Computed values

formula & case & method & remark & C_Q(¹¹⁵In) [MHz] \\
\hline
amorphous In-Ga-Zn oxide (In:Ga:Zn = 3:2:1) & In atom (bonded to 5 O at 2.11 to 2.27 Å), defect-free, quenched sample 7 & HSE06 on r2SCAN geometries & such values missed their lab check, which had only other elements; a learned potential made the glass & 182 \\